substitutional Co–Te vacancy complex, with Co at the Mo site, in freestanding monolayer 2H-MoTe2 / rev-vdW-DF2 (remark: such values missed their lab check) / transition level above valence band (+1/0) 0.03 eV / transition level below conduction band (+1/0) 1.07 eV / transition level relative to the vacuum level (+1/0) -5.05 eV / transition level above valence band (0/-1) 0.63 eV / transition level below conduction band (0/-1) 0.47 eV / transition level relative to the vacuum level (0/-1) -4.45 eV
alpha-Al2O3 (R-3c), Ga on Al's site next to N on O's site, in its lowest form at each charge / r2SCAN (remark: the spin is unsure; not checked against measurements) / transition level above valence band (+1/0) 0.34 eV / pressure coefficient of the transition level's height above the valence band (+1/0) -9 meV/GPa / pressure coefficient of the transition level's depth below the conduction band (+1/0) 58 meV/GPa
Al4Sb3As (P-43m), point defect Ge(As), atomically ordered alloy / HSE06 + a hydrogenic model with r2SCAN's band mass (remark: spin-orbit coupling matters here, and is left out; not checked against measurements) / transition level above valence band (0/-1) 0.06 eV / transition level below conduction band (0/-1) 1.37 eV
Ga3AlP4 (P-43m), point defect Ru(Ga), atomically ordered alloy / r2SCAN with HSE06 band edges (remark: less sure for a partly filled d or f shell; a charge may not be stable) / transition level above valence band (-1/-2) 2.04 eV / transition level below conduction band (-1/-2) 0.25 eV